First-principles data

At the DFT-HSE06 level, a Mo interstitial (Moᵢ) in monoclinic HfO₂ (#14) (charge +1, spin 1/2, about C1 symmetry, nucleus: Hf with 7 O at 2.10 to 2.26 Å, 2.85 Å from the atom with the most spin) (remark: hardly checked against measurements for such a metal; the isotropic part lacks core polarization) shows a ¹⁷⁷Hf HFC principal value A_ii (lowest in magnitude) of -4.19 MHz, a ¹⁷⁷Hf principal hyperfine coupling constant (middle by magnitude) of -4.71 MHz and a principal component of A(¹⁷⁷Hf) with the largest absolute value of -5.19 MHz.